First-principles data

r²SCAN+rVV10 predicts that MoS$_{2}$ [P6$_{3}$/mmc, #194] (2H polytype, [2$\bar{1}$$\bar{1}$0] uniaxial tension, all other stress components zero) (remark: the structure may change to another form before the highest stress) has a separation of the molybdenum–sulfur neighbours most extended by the load at 20% applied tensile strain of 2.518 Å, a separation of the molybdenum–sulfur neighbours most extended by the load at 22.5% applied tensile strain of 2.529 Å and a separation of the molybdenum–sulfur neighbours most extended by the load at 25% applied tensile strain of 2.540 Å.